Simulation summary

| Compound | Symmetry | Case | Functional | Remark | Result |
|---|---|---|---|---|---|
| ThRuGe2 | Pnma | (101) surface | r2SCAN meta-GGA | on (101), nearest to Ge and Th | DFT-r2SCAN energy of side-by-side CH$_4$ dissociation products 0.39 eV |
| CrB-type yttrium monosilicide | - | (010) face | r2SCAN meta-GGA | on (010), nearest to Si and Y | DFT-r2SCAN energy of side-by-side CH$_4$ dissociation products 0.33 eV |
| GaIrNiGe | R3 | (10-11) face | r2SCAN meta-GGA | on the Ni2Ir side of (10−11), nearest to Ir | DFT-r2SCAN energy of side-by-side CH$_4$ dissociation products -0.41 eV |
| Ru$_2$ThP$_2$ | I4/mmm | (001) face | r2SCAN meta-GGA | on the Th side of (001), nearest to Th | DFT-r2SCAN energy of side-by-side CH$_4$ dissociation products -1.10 eV |
| Zn$_4$Cu$_2$Ir$_2$La$_3$ | Immm | (011) face | r2SCAN meta-GGA | on (011), nearest to Ir and La | DFT-r2SCAN energy of side-by-side CH$_4$ dissociation products -0.03 eV |
| CaCu5-type Cu$_5$Eu | - | (0001) face | r2SCAN meta-GGA | - | DFT-r2SCAN energy of side-by-side CH$_4$ dissociation products -0.12 eV; E$_{ad}$ (intact CH$_4$, r2SCAN) -0.19 eV |
| Co$_2$ThGe$_2$ | I4/mmm | (103) face | r2SCAN meta-GGA | on (103), nearest to Co | DFT-r2SCAN energy of side-by-side CH$_4$ dissociation products 0.62 eV |
| Co2PrGe2(103) | I4/mmm, no. 139 | - | r2SCAN meta-GGA | on (103), nearest to Co | DFT-r2SCAN energy of side-by-side CH$_4$ dissociation products 0.97 eV |
| dinickel silicide | P-62m | (11-21) face | r2SCAN meta-GGA | on the first side of (11−21), nearest to Ni | DFT-r2SCAN energy of side-by-side CH$_4$ dissociation products 0.07 eV |
| GaNiZr | P-62m | (11-21) face | r2SCAN meta-GGA | on the ZrNi side of (11−21), nearest to Ni | DFT-r2SCAN energy of side-by-side CH$_4$ dissociation products -0.96 eV |